{"compound": "reduced-density amorphous InGaZnO4 (ρ = 4.75 g cm⁻³)", "system": "Zn atom (bonded to 3 O; to 5 O without the defect; 2.56 Å from the defect) at an O vacancy holding two H (charge 0; as two H on metals; the missing O was bonded to 2 In, 1 Ga and 1 Zn; nearest metals In at 2.0 Å, Ga at 2.3 Å, Zn at 2.6 Å, In at 2.6 Å and Zn at 3.5 Å)", "method": "LAK on r²SCAN geometries", "remark": "such values missed their lab check; a learned potential made the glass; includes a lasting rearrangement of the glass", "quadrupole coupling C_Q of ⁶⁷Zn [MHz]": -44.4}
{"compound": "bare Ge(100), with buckled dimers (p(2×2))", "system": "reaction ZnEt* → Zn* + Et* (further dissociation; following ZnEt2 → ZnEt* + Et*; the grafted Zn is bonded to one Ge of the surface), 1.28 nm² cell", "method": "r²SCAN+rVV10", "remark": "not checked against measurements", "activation barrier [eV]": 0.41, "reverse barrier [eV]": 0.87}
{"compound": "fluorine at the (0001)/(0001) ruthenium–titanium coincidence interface", "system": "1 solute per 1.01 nm², 16:13 surface unit cell match, twist angle 13.9°, Ti strain 2.2% and 2.2%", "method": "DFT (PBEsol)", "remark": "the same calculation in r2SCAN missed its lab check; an idealized interface, with no sites tried inside the Ti; a lower structure may exist; a lower, rearranged form isn't counted; the conductor would break within itself first", "Rice-Wang change in the work of separation per solute atom (negative if embrittling) (solute on the Ti fracture surface) [eV]": -2.20}
{"compound": "the reaction CHC(C)O* → CCO* + CH* on Al/Ru-terminated RuAl(110)", "method": "r²SCAN+rVV10//rev-vdW-DF2", "remark": "not checked against measurements; the slab's lower magnetic state isn't used", "reaction energy (each species adsorbed separately) [eV]": -0.82}